Crystal	Case	Method	Remark	Result
Ge-doped 4H-SiC (P6₃mc, 1.0×10²¹ cm⁻³, 2.08% of Si sites substituted)	periodic array of neutral dopants, site beside 4 C (hexagonal), at the undoped r2SCAN lattice, site symmetry 3m, no spin-orbit coupling	DFT-r2SCAN	not checked against measurements; another form is close in energy, and other methods may prefer it	free-carrier-to-dopant ratio n<sub>free</sub>/N<sub>dop</sub> (carriers in host bands) 0.00
3C-SiC (space group F-43m) with 0.926% of the Si atoms replaced by Ge (4.5×10²⁰ cm⁻³)	periodic array of neutral dopants, at the undoped r2SCAN lattice, no spin-orbit coupling	TASK on r2SCAN geometries	not checked against measurements	free-carrier-to-dopant ratio n<sub>free</sub>/N<sub>dop</sub> (carriers in host bands) 0.00
4H-SiC (P63mc) with N on 2.08% of the Si sites (1.0×10²¹ cm⁻³)	periodic array of neutral dopants, site beside 4 C (hexagonal), at the undoped r2SCAN lattice, site symmetry 3m, no spin-orbit coupling	TASK on r2SCAN geometries	not checked against measurements; another form is close in energy, and other methods may prefer it; one dopant per cell can't show mixed charge states	free-carrier-to-dopant ratio n<sub>free</sub>/N<sub>dop</sub> (carriers in host bands) 0.00
In2O3 (Ia-3) with Tl on 3.12% of the In sites (9.5×10²⁰ cm⁻³)	periodic array of neutral dopants, site beside 6 O, at the undoped r2SCAN lattice, site symmetry 2, no spin-orbit coupling	LAK on r2SCAN geometries	not checked against measurements; another form is close in energy, and other methods may prefer it	free-carrier-to-dopant ratio n<sub>free</sub>/N<sub>dop</sub> (carriers in host bands) 0.00
diamond-structure Ge (Fd-3m) in which Sn replaces 1.85% of the atoms (N_Sn = 8.1×10²⁰ cm⁻³)	periodic array of neutral dopants, at the undoped r2SCAN lattice, no spin-orbit coupling, conduction band edge taken at L	HSE06 on r2SCAN geometries	not checked against measurements	free-carrier-to-dopant ratio n<sub>free</sub>/N<sub>dop</sub> (carriers in host bands) 0.00; calculated lowest unoccupied minus highest occupied band energy in the doped supercell over the k-point set 0.698 eV
Si<sub>3</sub>Ge in the P-4m2 structure with 2.08% substitution of Si by Sn (7.5×10²⁰ cm⁻³)	ordered alloy, periodic array of neutral dopants, site beside 2 Si and 2 Ge, at the undoped r2SCAN lattice, site symmetry mm2, no spin-orbit coupling	LAK on r2SCAN geometries	not checked against measurements; another form is close in energy, and other methods may prefer it	free-carrier-to-dopant ratio n<sub>free</sub>/N<sub>dop</sub> (carriers in host bands) 0.00
Si (Fd-3m) with C on 3.12% of the Si sites (1.5×10²¹ cm⁻³)	periodic array of neutral dopants, at the undoped r2SCAN lattice, no spin-orbit coupling	HSE06 on r2SCAN geometries	not checked against measurements	free-carrier-to-dopant ratio n<sub>free</sub>/N<sub>dop</sub> (carriers in host bands) 0.00; calculated energy gap of the pure host crystal 1.142 eV; calculated lowest unoccupied minus highest occupied band energy in the doped supercell over the k-point set 1.160 eV
Sn-doped 4H-SiC (P6₃mc, 1.3×10²¹ cm⁻³, 2.78% of Si sites substituted)	periodic array of neutral dopants, site beside 4 C (hexagonal), at the undoped r2SCAN lattice, site symmetry 3m, no spin-orbit coupling	TASK on r2SCAN geometries	not checked against measurements; another form is close in energy, and other methods may prefer it	free-carrier-to-dopant ratio n<sub>free</sub>/N<sub>dop</sub> (carriers in host bands) 0.00
beta-Ga<sub>2</sub>O<sub>3</sub> (C2/m) containing 1.6×10²¹ scandium atoms per cubic centimeter in place of 4.17% of its gallium atoms	periodic array of neutral dopants, site beside 6 O, at the undoped r2SCAN lattice, site symmetry m, no spin-orbit coupling	DFT-r2SCAN	not checked against measurements	free-carrier-to-dopant ratio n<sub>free</sub>/N<sub>dop</sub> (carriers in host bands) 0.00
Al-doped InGaZnO<sub>4</sub> (R3m, 6.25% of Ga sites, 7.7×10²⁰ cm⁻³)	crystal with Ga and Zn in separate layers, periodic array of neutral dopants, at the undoped r2SCAN lattice, no spin-orbit coupling	LAK on r2SCAN geometries	not checked against measurements	free-carrier-to-dopant ratio n<sub>free</sub>/N<sub>dop</sub> (carriers in host bands) 0.00
SiGe (F-43m) with C on 3.7% of the Si sites (8.7×10²⁰ cm⁻³)	ordered alloy, periodic array of neutral dopants, at the undoped r2SCAN lattice, no spin-orbit coupling	DFT-r2SCAN	not checked against measurements	free-carrier-to-dopant ratio n<sub>free</sub>/N<sub>dop</sub> (carriers in host bands) 0.00
hexagonal ZnO (P63mc) with Cd substituting for 6.25% of the Zn atoms (2.6×10²¹ cm⁻³)	periodic array of neutral dopants, at the undoped r2SCAN lattice, no spin-orbit coupling	HSE06 on r2SCAN geometries	not checked against measurements	free-carrier-to-dopant ratio n<sub>free</sub>/N<sub>dop</sub> (carriers in host bands) 0.00; calculated energy gap of the pure host crystal 2.514 eV; calculated lowest unoccupied minus highest occupied band energy in the doped supercell over the k-point set 2.373 eV
Sn-substituted Ge (Fd-3m, dopant site fraction 3.12%, dopant density 1.4×10²¹ cm⁻³)	periodic array of neutral dopants, at the undoped r2SCAN lattice, no spin-orbit coupling, conduction band edge taken at L	LAK on r2SCAN geometries	not checked against measurements	free-carrier-to-dopant ratio n<sub>free</sub>/N<sub>dop</sub> (carriers in host bands) 0.00
Si3Ge (P-4m2) with Sn on 6.25% of the Ge sites (7.5×10²⁰ cm⁻³)	ordered alloy, periodic array of neutral dopants, at the undoped r2SCAN lattice, no spin-orbit coupling	LAK on r2SCAN geometries	not checked against measurements	free-carrier-to-dopant ratio n<sub>free</sub>/N<sub>dop</sub> (carriers in host bands) 0.00
3C polytype of SiC (F-43m) with germanium substituting for 3.12% of the carbon at a dopant density of 1.5×10²¹ cm⁻³	periodic array of neutral dopants, at the undoped r2SCAN lattice, no spin-orbit coupling	DFT-r2SCAN	not checked against measurements	free-carrier-to-dopant ratio n<sub>free</sub>/N<sub>dop</sub> (carriers in host bands) 0.00
bulk SiGe (F-43m) in which 3.7% of the germanium sites are occupied by carbon (impurity density 8.7×10²⁰ cm⁻³)	ordered alloy, periodic array of neutral dopants, at the undoped r2SCAN lattice, no spin-orbit coupling	DFT-r2SCAN	not checked against measurements	free-carrier-to-dopant ratio n<sub>free</sub>/N<sub>dop</sub> (carriers in host bands) 0.00
P63mc 4H-SiC with 1.56% substitution of C by Al (7.6×10²⁰ cm⁻³)	periodic array of neutral dopants, site beside 4 Si (hexagonal), at the undoped r2SCAN lattice, site symmetry 3m, no spin-orbit coupling	HSE06 on r2SCAN geometries	not checked against measurements; another form is close in energy, and other methods may prefer it; one dopant per cell can't show mixed charge states	free-carrier-to-dopant ratio n<sub>free</sub>/N<sub>dop</sub> (carriers in host bands) 0.00
P42/mnm SnO<sub>2</sub> with [Se_O] = 1.1×10²¹ cm⁻³ (2.08% of O sites)	periodic array of neutral dopants, at the undoped r2SCAN lattice, site symmetry m, no spin-orbit coupling	DFT-r2SCAN	not checked against measurements; another form is close in energy, and other methods may prefer it	free-carrier-to-dopant ratio n<sub>free</sub>/N<sub>dop</sub> (carriers in host bands) 0.00
4H-SiC (P63mc) with Sn on 2.78% of the C sites (1.3×10²¹ cm⁻³)	periodic array of neutral dopants, site beside 4 Si (hexagonal), at the undoped r2SCAN lattice, site symmetry 3m, no spin-orbit coupling	DFT-r2SCAN	not checked against measurements; another form is close in energy, and other methods may prefer it	free-carrier-to-dopant ratio n<sub>free</sub>/N<sub>dop</sub> (carriers in host bands) 0.00
P42/mnm phase of SnO<sub>2</sub> in which hafnium substitutes for 2.08% of the tin atoms (5.7×10²⁰ dopants per cm³)	periodic array of neutral dopants, at the undoped r2SCAN lattice, no spin-orbit coupling	TASK on r2SCAN geometries	not checked against measurements	free-carrier-to-dopant ratio n<sub>free</sub>/N<sub>dop</sub> (carriers in host bands) 0.00